MnSbS2Br (C2/m), at 300 K; r2SCAN+rVV10; frequency below which heat is carried in 100 nm grains (50%): 51 cm-1; frequency below which heat is carried in 100 nm grains (90%): 142 cm-1
monoclinic double perovskite HoSr2SbO6, T = 600 K; DFT (r2SCAN); frequency below which heat is carried in 100 nm grains (50%): 63 cm-1; frequency below which heat is carried in 100 nm grains (90%): 249 cm-1
NiZn2SeO6 (C2/c), T = 600 K; r2SCAN+U; frequency below which heat is carried in 100 nm grains (50%): 68 cm-1; frequency below which heat is carried in 100 nm grains (90%): 171 cm-1
Ga5P3Se3 (Pmm2), T = 600 K; DFT (r2SCAN); frequency below which heat is carried in 100 nm grains (50%): 67 cm-1; frequency below which heat is carried in 100 nm grains (90%): 138 cm-1
BiGdSr2O6 (P21/c), T = 300 K; DFT (r2SCAN); frequency below which heat is carried in 100 nm grains (50%): 60 cm-1; frequency below which heat is carried in 100 nm grains (90%): 178 cm-1
MnV2TeO7 (P-1), at 600 K; r2SCAN+U; frequency below which heat is carried in 100 nm grains (50%): 53 cm-1; frequency below which heat is carried in 100 nm grains (90%): 212 cm-1
GaSiPS (P3m1), T = 600 K; r2SCAN+rVV10; frequency below which heat is carried in 100 nm grains (50%): 96 cm-1; frequency below which heat is carried in 100 nm grains (90%): 183 cm-1
AgNiAuF6 (P-31c), at 300 K; r2SCAN+U; frequency below which heat is carried in 100 nm grains (50%): 43 cm-1; frequency below which heat is carried in 100 nm grains (90%): 122 cm-1
CdAg2GeTe4 (I-4), T = 300 K; r2SCAN+rVV10; frequency below which heat is carried in 100 nm grains (50%): 29 cm-1; frequency below which heat is carried in 100 nm grains (90%): 81 cm-1
Rh2ZnSe4 (Fd-3m), T = 600 K; DFT (r2SCAN); frequency below which heat is carried in 100 nm grains (50%): 59 cm-1; frequency below which heat is carried in 100 nm grains (90%): 150 cm-1
TaRbCl6 (C2/c), T = 300 K; r2SCAN+rVV10; frequency below which heat is carried in 100 nm grains (50%): 32 cm-1; frequency below which heat is carried in 100 nm grains (90%): 163 cm-1
MnPS3 (C2/m), at 300 K; r2SCAN+rVV10; frequency below which heat is carried in 100 nm grains (50%): 58 cm-1; frequency below which heat is carried in 100 nm grains (90%): 121 cm-1
NbNaO2F2 (P21/c), T = 300 K; DFT (r2SCAN); frequency below which heat is carried in 100 nm grains (50%): 64 cm-1; frequency below which heat is carried in 100 nm grains (90%): 607 cm-1
ordered Mg0.8Cd0.2Se (P3m1), T = 300 K; r2SCAN+rVV10; frequency below which heat is carried in 100 nm grains (50%): 67 cm-1; frequency below which heat is carried in 100 nm grains (90%): 111 cm-1
Ba3LaS4 (P2/c), at 600 K; r2SCAN+rVV10; frequency below which heat is carried in 100 nm grains (50%): 54 cm-1; frequency below which heat is carried in 100 nm grains (90%): 77 cm-1
CdSrB2O5 (C2/c), T = 300 K; DFT (r2SCAN); frequency below which heat is carried in 100 nm grains (50%): 53 cm-1; frequency below which heat is carried in 100 nm grains (90%): 136 cm-1
MgHo2Se4 spinel, T = 600 K; r2SCAN+rVV10; frequency below which heat is carried in 100 nm grains (50%): 39 cm-1; frequency below which heat is carried in 100 nm grains (90%): 105 cm-1
In4CuAg3Te8 (P-4), T = 300 K; r2SCAN+rVV10; frequency below which heat is carried in 100 nm grains (50%): 28 cm-1; frequency below which heat is carried in 100 nm grains (90%): 75 cm-1
AuAgSr2O4 (C2/m), T = 300 K; DFT (r2SCAN); frequency below which heat is carried in 100 nm grains (50%): 74 cm-1; frequency below which heat is carried in 100 nm grains (90%): 285 cm-1
CuMgO2 (Cmme), at 600 K; DFT (r2SCAN); frequency below which heat is carried in 100 nm grains (50%): 136 cm-1; frequency below which heat is carried in 100 nm grains (90%): 351 cm-1
calcite lutetium borate, T = 600 K; DFT (r2SCAN); frequency below which heat is carried in 100 nm grains (50%): 78 cm-1; frequency below which heat is carried in 100 nm grains (90%): 238 cm-1
BeCd3Te4 (I-42m), T = 300 K; r2SCAN+rVV10; frequency below which heat is carried in 100 nm grains (50%): 36 cm-1; frequency below which heat is carried in 100 nm grains (90%): 90 cm-1
CrSiAsO (Pmc21), T = 300 K; DFT (r2SCAN); frequency below which heat is carried in 100 nm grains (50%): 76 cm-1; frequency below which heat is carried in 100 nm grains (90%): 197 cm-1
Ce3NaGeS7 (P63), T = 600 K; DFT (r2SCAN); frequency below which heat is carried in 100 nm grains (50%): 43 cm-1; frequency below which heat is carried in 100 nm grains (90%): 112 cm-1